Calculated properties

trigonal TaC (P3m1), P = 4 GPa by DFT-PBE → DOS within ~0.4 eV of E_F 0.391 states/eV per atom
hexagonal CuCo5Ru (P-6m2) by DFT-PBE → DOS within ~0.4 eV of E_F 1.072 states/eV per atom, spin polarisation of the electronic states near the Fermi level -37.50 %, maximum spin magnetic moment on a single atom 1.659 μ_B
cubic In5AgSe8 (F-43m) by DFT-PBEsol → DOS within ~0.4 eV of E_F 0.271 states/eV per atom
tetragonal IrMn3C (P-4m2) by DFT-PBE → DOS within ~0.4 eV of E_F 0.758 states/eV per atom, maximum spin magnetic moment on a single atom 2.286 μ_B
trigonal Al2Ti8C3N3 (P3m1) by DFT-PBEsol → DOS within ~0.4 eV of E_F 0.429 states/eV per atom
hexagonal Ga3Hf5 (P6_3/mcm) by DFT-PBEsol → DOS within ~0.4 eV of E_F 0.710 states/eV per atom
orthorhombic SnWSe4 (Pmn2_1), P = 4 GPa by rev-vdW-DF2 → DOS within ~0.4 eV of E_F 0.442 states/eV per atom
trigonal Mo2Nb2SSe7 (P3m1), (0001) biaxial strain, ε = -1% by GFN1-xTB (tight binding) → DOS within ~0.4 eV of E_F 0.525 states/eV per atom, E(ε) − E(0) 1.518 meV per atom, average in-plane stress (tensile positive) -1.423 GPa
cubic Pt6MgSrO8 (Pm-3) by LDA (VWN) (remark: doubtful) → DOS within ~0.4 eV of E_F 0.229 states/eV per atom
trigonal TaSi5C6 (P3m1) by DFT (LDA) → DOS within ~0.4 eV of E_F 0.188 states/eV per atom
In3Ga4N2As5 (R3m) by DFT-PBEsol → DOS within ~0.4 eV of E_F 0.103 states/eV per atom
trigonal AlW2Ti2C3 (P3m1) by PW91 → DOS within ~0.4 eV of E_F 0.295 states/eV per atom
monoclinic Ti6CN5 (P2/m), ε_[010] = -1.5%, uniaxial by DFT (LDA) → DOS within ~0.4 eV of E_F 0.385 states/eV per atom
hexagonal In2Cu3Li (P6_3/mmc) by DFT-PBEsol → DOS within ~0.4 eV of E_F 0.373 states/eV per atom
AlBSb2 (Amm2) by DFT-PBE (remark: doubtful) → DOS within ~0.4 eV of E_F 0.331 states/eV per atom
rhombohedral Ni9Mo2Ti (R3m), ε_[0001] = +0.5%, uniaxial by DFT (LDA) → DOS within ~0.4 eV of E_F 0.867 states/eV per atom
TiIr3O8 (Cmmm), -2% uniaxial strain along [001] by DFT-PBEsol (remark: doubtful: the average over energy may be far from the value at the Fermi level itself, and can even change the other way) → DOS within ~0.4 eV of E_F 0.405 states/eV per atom
trigonal As2AlB3N6 (P3m1) by GFN1-xTB (tight binding) → DOS within ~0.4 eV of E_F 0.217 states/eV per atom
Mo3C (Pnma) by WC → DOS within ~0.4 eV of E_F 0.599 states/eV per atom
trigonal MoTi3S7Se (P3m1), under uniaxial strain of +3.6% in the [11-20] direction, other dimensions fixed by PBE+D3(BJ) (remark: doubtful) → DOS within ~0.4 eV of E_F 0.333 states/eV per atom
orthorhombic IrRu3O8 (Cmmm), (010) biaxial strain, ε = -1% by DFT-r2SCAN → DOS within ~0.4 eV of E_F 0.486 states/eV per atom, E(ε) − E(0) 5.108 meV per atom, average in-plane stress (tensile positive) -7.494 GPa
MoV3O8 (Cm), at 9 GPa by vdW-DF-C09 → DOS within ~0.4 eV of E_F 0.406 states/eV per atom
monoclinic Zr2HfCN2 (C2/c) by DFT (LDA) → DOS within ~0.4 eV of E_F 0.273 states/eV per atom
hexagonal VNb4Se8 (P6_3/mmc), P = 4 GPa by DFT-r2SCAN → DOS within ~0.4 eV of E_F 0.334 states/eV per atom, spin polarisation of the electronic states near the Fermi level 15.55 %, maximum spin magnetic moment on a single atom 1.792 μ_B